Task: estimate the DFT-PBEsol result for Mn substituting for Au in Co3AuN (space group Pm-3m) (1 in 8).
Answer: lattice constant a 3.767 Å, mean distance from the doped site to its 12 nearest neighbours 2.600 Å and change in volume per atom -0.803 %

Q: What does r²SCAN+rVV10 give for Bi_Fe in FeGa₃ (space group P4₂/mnm, no. 136) (on 1 of 8 sublattice sites) (remark: doubtful: the moment doesn't fit the electron count, so bands are partly filled on this k-mesh)?
A: The theoretical gap between filled and empty levels is 0.000 eV.

Q: What does PET-MAD-S 1.6 (machine-learned potential) give for SrMgGe (space group Pnma)?
A: The volume is 26 Å³/atom.

Task: estimate the DFT (LDA) result for a neutral Te vacancy (site 1 of 2) in Sc5Te2 (space group Cmcm) (28-atom cell).
Answer: density of states within about 0.4 eV of the Fermi level 1.120 states/eV per atom

Task: estimate the DFT-r2SCAN result for Ta_Ca (next to 12 Al, 3 Ca and 1 La) in Ca₃LaAl₈ (space group R3m, no. 160) (Ta doping level: 16.7%).
Answer: density of states within about 0.4 eV of the Fermi level 0.468 states/eV per atom

Q: What does DFT-r2SCAN give for BaSr₂O₃ (100) (space group Immm, no. 71) (film 9.2 angstroms in thickness)?
A: The ionization energy is 3.0 eV.

Q: What does PET-MAD-S 1.6 (machine-learned potential) give for Ag₅Cu₄ (space group P31m, no. 157)?
A: The volume is 15 Å³/atom.

Q: What does DFT-HSE06 give for K₂NiF₆ (space group Fm-3m, no. 225)?
A: The volume is 15 Å³/atom.

Task: estimate the vdW-DF-C09 result for BaCoTaO₅ (010) (space group C2/c, no. 15) (film 9.5 angstroms in thickness).
Answer: ionization energy 4.6 eV

Q: What does DFT-PBEsol give for a slab model of the (11-20) surface of Ca₂Mg₂Cu (thickness ≈ 8 Å, indices referred to the ordered cell, Ba substituted for the outermost Ca) (remark: doubtful)?
A: The density of states within about 0.2 eV of the Fermi level is 0.821 states/eV per atom.

Task: estimate the DFT-r2SCAN result for Si_B in AlB₃N₄ (space group P-43m, no. 215) (on 1 of 12 sublattice sites).
Answer: theoretical widest gap near the Fermi level 3.923 eV and theoretical gap between filled and empty levels 0.000 eV

Task: estimate the WC result for Y₂PdGe (010) (space group Amm2, no. 38) (film 5.8 angstroms in thickness) (remark: doubtful: it includes the strain energy of another functional's geometry).
Answer: surface energy 1.6 J/m2

Task: estimate the DFT-PBEsol result for the (10-10) surface of Sc6ZnTe2 (space group P-62m) (13.3 Å film).
Answer: surface energy 1.0 J/m2

Task: estimate the DFT-HSE06 result for Y₂ScN₃ (11-20) (space group P-3m1, no. 164) (film 10.0 angstroms in thickness).
Answer: ionization energy 3.5 eV

Q: What does AM05 give for Nb₂SC MAX phase (11-20) (space group P6₃/mmc, no. 194) (film 4.9 angstroms in thickness) (remark: doubtful: it includes the strain energy of another functional's geometry)?
A: The surface energy is 2.1 J/m2.

Q: What does DFT-r2SCAN give for neutral V_Zr (next to 2 La and 10 Zr) in LaZr₈ (space group I4/mmm, no. 139) (simulation box of 27 atoms)?
A: The mean outward shift of the defect site's first shell of neighbours is -0.016 Å and the largest shift of a host atom is 0.555 Å.

Q: What does rVV10 give for an atomically thin sheet of orthorhombic CuGeO₃ (layer count 1) (remark: not the ground state)?
A: The ionization energy is 6.4 eV.

Task: estimate the r²SCAN+SOC result for LiBa₃Ta₂O₉ (space group P-3m1, no. 164).
Answer: density of states within about 0.4 eV of the Fermi level 0.636 states/eV per atom

Q: What does DFT-PBEsol give for Ti₃Cu₂Al₄ (010) (space group C2/m, no. 12) (film 6.4 angstroms in thickness)?
A: The density of states within about 0.2 eV of the Fermi level is 0.910 states/eV per atom.

Task: estimate the DFT-PBEsol result for Ru_Ta in Ta₂O₅ (space group Cmmm, no. 65) (on 1 of 8 sublattice sites) (remark: doubtful: differences from other cells or methods may come from unequal k-meshes, smearings or other settings).
Answer: largest spin moment on one atom 1.481 μB

Task: estimate the DFT-HSE06 result for neutral Sc_La in LaScZn₄ (space group F-43m, no. 216) (24-atom host supercell, chemical potentials taken from the elemental phases) (remark: doubtful: it includes the strain energy of another functional's geometry).
Answer: formation energy -0.1 eV

Q: What does DFT-PBEsol give for Au_Ni (12-fold site) in ZrNi₁₂ (space group C2/m, no. 12) (on 1 of 24 sublattice sites) (remark: doubtful: it relaxed to a cell whose proportions differ from the given one's by over 8%)?
A: The density of states within about 0.4 eV of the Fermi level is 1.509 states/eV per atom, the spin polarisation near the Fermi level is -38.96 %, the net spin moment of the cell is 8.391 μB and the largest spin moment on one atom is 0.475 μB.

Task: estimate the DFT-r2SCAN result for ZrCuGa (100) (space group Pnma, no. 62) (film 9.7 angstroms in thickness).
Answer: surface energy 2.1 J/m2

Task: estimate the MS0 result for an atomically thin sheet of Ni₅GaSe₂ (space group I4/mmm, no. 139) (layer count 1) (remark: doubtful: it includes the strain energy of another functional's geometry).
Answer: formation energy -0.3 eV/atom